Calculated properties

- reaction Hf(CH3)2Cp2* → Hf(CH2)(CH3)Cp2* + H* on Hf/N-terminated HfN(100): r²SCAN+rVV10//rev-vdW-DF2 (remark: this method puts whole depositions too far uphill; an adsorbed state has a lower form, perhaps behind a barrier) reaction energy relative to isolated adsorbed species, without coadsorbate interactions -0.71 eV
- Al/Cl co-substituted polar orthorhombic ZrO2, Al at 6.25% of the cation sublattice and Cl at 3.12% of the anion sublattice, 0 GPa, one Zr30Al2O62Cl2 quasirandom supercell, spatially uniform +P to −P switching, cross-plane oxygen motion through Pbcm: PBEsol (remark: not checked against measurements) transition-state energy for polarization switching, relative to the initial polar state 123.2 meV per formula unit, total energy change on polarization reversal with the dopant configuration frozen 0.3 meV per formula unit, Ps along c (ΔP/2) 73.0 μC/cm²
- CuCl surface with (110) orientation, reaction Cu(CO)* + Cl* → Cu vacancy + CuCl(CO)(g) at a top Cu atom (originally bonded to 3 Cl), lateral cell area of 1.60 nm²: HSE06-D3(BJ)//r²SCAN+rVV10 (remark: not checked against measurements; the whole slab distorted, so it may not be the real surface) energy required for desorption of the etch product 1.91 eV
- Si(100)-(2×1), with one NH2 and one H on each dimer, and every NH2 on the same side of the row, band of the wag of NH2 bonded to Si (the lower in wavenumber of 2 such; one mode per cell) at the reacting site after the step N-H* + SiMe3(NMe2) → N-SiMe3* + HNMe2, 1.2 nm² cell: rev-vdW-DF2 (remark: not checked against measurements; the product may have lower forms) integrated IR absorption intensity per cell, polarised along the surface normal 5.9 km/mol